Computed values

According to BLYP, Mo2W7 [P-3m1] has a calculated band gap of 0.00 eV.
According to CAM-B3LYP, C5H4N2O3S2 [P-1] (-1.2% (001) biaxial strain) has a calculated band gap of 5.97 eV.
According to r2SCAN meta-GGA, MnAl [P4/mmm] (-2.25% uniaxial strain along [001]) has a mean atomic volume of 13.3 A^3/atom.
At the HSE12s level, Ag8Al3Ga3 [Pm] (ordered, space group Pm, 42% unlike pairs) shows a calculated band gap of 0.00 eV.